Calculated properties

[HSE12s] Ba2SrZn (P4/mmm): DOS within ~0.2 eV of E_F = 1.266 states/eV per atom, ⟨v_F⟩ = 2.052 10⁵ m/s